crystal & symmetry & case & functional & average DOS within approximately ±0.4 eV of the Fermi level [states/eV per atom] \\
\hline
Bi$_{3}$Se$_{4}$ & R$\bar{3}$m, no. 166 & phosphorus on the selenium site (6-fold site), 1 out of 16 & r²SCAN+SOC & 0.294 \\